compound, symmetry, functional, result, observed
calcium palladium germanide CaPd₂Ge₂, "I4/mmm, no. 139", r²SCAN, rms electron velocity at the Fermi level 6.58 10⁵ m/s, -
NaLiUO4, Pnma, HSE06, calculated E_gap 3.95 eV, -
NaBiTe2, I41/amd, r2SCAN+rVV10, lowest zone-center optical phonon frequency -73 cm-1; maximum phonon frequency ω_max at the Gamma point (no NAC) 173 cm-1, -
chalcopyrite zinc tin arsenide, "I-42d, no. 122", mBJ, band gap calculated with the modified Becke–Johnson potential 0.78 eV, band gap = 0.7 eV